DFT results

CsSiB₃O₇ in Pna2₁ | r2SCAN meta-GGA | B_0: 31 GPa